{"formula": "antiperovskite Ca3NSb", "case": "-0.8% uniaxial strain along [001]", "xc": "LDA", "E(ε) − E(0) [meV atom⁻¹]": 0.669, "uniaxial stress (+ tensile, − compressive) [GPa]": -1.155}
{"formula": "tetragonal B2AsN", "sg": "P-4m2, tetragonal", "xc": "PBEsol", "E_form [eV/atom]": 0.02}